Calculated properties

Rb₂H₄TeO₆ in C2/c by r²SCAN+rVV10 → EFG Vzz (Te) 11.0 ×10²¹ V/m², EFG asymmetry parameter η at the Te site 0.75
Au₃Ge₂Bi₂ in C2/m by r²SCAN+rVV10 → average net Bader charge per Au atom -0.61 e, average net Bader charge per Ge atom 0.44 e, average net Bader charge per Bi atom 0.47 e